Simulation summary

monoclinic CuCo3Se4S4 (space group C2/m, monoclinic); r2SCAN; near-Fermi-level density of states (DOS, window half-width ≈ 0.4 eV) 0.479 states/eV per atom
rhombohedral Fe6C3N2 (space group R-3m, rhombohedral), under an applied pressure of 4 GPa; HSE06; near-Fermi-level density of states (DOS, window half-width ≈ 0.4 eV) 0.252 states/eV per atom
hexagonal Sn2AuNi3 (space group P6/mmm, hexagonal), P6/mmm-type order, 67% pairs of dissimilar atoms; r2SCAN; near-Fermi-level density of states (DOS, window half-width ≈ 0.4 eV) 0.659 states/eV per atom
tetragonal InCoZrMg (space group P4/nmm, tetragonal); PBEsol; near-Fermi-level density of states (DOS, window half-width ≈ 0.4 eV) 0.371 states/eV per atom; energy relative to the ordered F-43m structure 103.8 meV/atom
trigonal VW3S6Se2 (space group P3m1, trigonal); r2SCAN+D3(BJ); near-Fermi-level density of states (DOS, window half-width ≈ 0.4 eV) 0.088 states/eV per atom; spin polarisation in the vicinity of the Fermi level -49.98 %; maximum local spin moment 0.887 μ_B
V2Ti3Si4 (space group P21/c), -0.75% biaxial strain in the (001) plane; r2SCAN; near-Fermi-level density of states (DOS, window half-width ≈ 0.4 eV) 0.456 states/eV per atom; E(ε) − E(0) 1.984 meV/atom; average in-plane stress (σ_xx + σ_yy)/2 (tensile > 0) -2.866 GPa
rhombohedral BiBa4O6 (space group R-3c, rhombohedral); HSE06; near-Fermi-level density of states (DOS, window half-width ≈ 0.4 eV) 0.227 states/eV per atom; G_VRH 32.90 GPa; aggregate Young's modulus Y (VRH) 86.18 GPa; c11 109.1 GPa; c12 54.09 GPa; c13 48.26 GPa
NaFeH3 (space group P63/mmc), spins parallel; HSE06; near-Fermi-level density of states (DOS, window half-width ≈ 0.4 eV) 0.221 states/eV per atom; spin polarisation in the vicinity of the Fermi level -42.90 %
rhombohedral Al2Ga5N5Sb2 (space group R3m, rhombohedral); TASK; near-Fermi-level density of states (DOS, window half-width ≈ 0.4 eV) 0.112 states/eV per atom
monoclinic NbTiSi4 (space group C2/m, monoclinic), under biaxial strain of +3% in the (001) plane; MGGAC; near-Fermi-level density of states (DOS, window half-width ≈ 0.4 eV) 0.406 states/eV per atom
orthorhombic Ge13C (space group Imm2, orthorhombic), lattice fixed to that of Si13C; r2SCAN; near-Fermi-level density of states (DOS, window half-width ≈ 0.4 eV) 0.048 states/eV per atom
trigonal MoTaSi2C4 (space group P3m1, trigonal), P3m1-type order, 40% pairs of dissimilar atoms; HSE06; near-Fermi-level density of states (DOS, window half-width ≈ 0.4 eV) 0.289 states/eV per atom
Zr2Cu3Ga (space group Fmmm), on the lattice of Zr2Zn3Ga; PBEsol; near-Fermi-level density of states (DOS, window half-width ≈ 0.4 eV) 0.847 states/eV per atom
Sc2Mo2BC2 (space group P1); rVV10; near-Fermi-level density of states (DOS, window half-width ≈ 0.4 eV) 0.488 states/eV per atom
monoclinic Al5AgIrY (space group C2/m, monoclinic), +2% axial strain along [010] at fixed cross-section; HSE06; near-Fermi-level density of states (DOS, window half-width ≈ 0.4 eV) 0.283 states/eV per atom; E(ε) − E(0) 3.757 meV/atom; stress along the uniaxial loading direction (positive for tension) 3.132 GPa
orthorhombic Sn3Cu2Ag2Pd5 (space group Imm2, orthorhombic), under uniaxial strain of +2.4% in the [001] direction; HSE06; near-Fermi-level density of states (DOS, window half-width ≈ 0.4 eV) 0.291 states/eV per atom